compound, symmetry, functional, remark, formation enthalpy [eV per atom]
rhombohedral VErC2, "R-3m, #166", PBEsol, -, -0.26
tetragonal SiGe, "I-4m2, #119", vdW-DF-cx, doubtful: it includes the strain energy of another functional's geometry, 0.27
trigonal PbSiCSn, "P3m1, #156", LDA, doubtful: it includes the strain energy of another functional's geometry, 0.55
tetragonal K2ClBr, "P4/mmm, #123", MACE-MPA-0 (machine-learned potential), -, -1.90
rhombohedral AlB4P5, "R3m, #160", PET-MAD-S 1.6 (machine-learned potential), -, -0.37
orthorhombic VFe2Si2, "Pbcm, #57", PBE, -, -0.45
ZnIn2S4, I-4, r2SCAN, -, -0.82
cubic CuAgNi2, "Fm-3m, #225", PBEsol, -, 0.25
Al7CCl12, R-3, PET-MAD-S 1.6 (machine-learned potential), -, -1.06
K2BiNbO6, Fm-3m, SevenNet-l3i5 (machine-learned potential), -, -1.75
rhombohedral WSSe, "R3m, #160", rev-vdW-DF2, -, -0.77
MgCd4O5, R3m, PBE, -, -1.28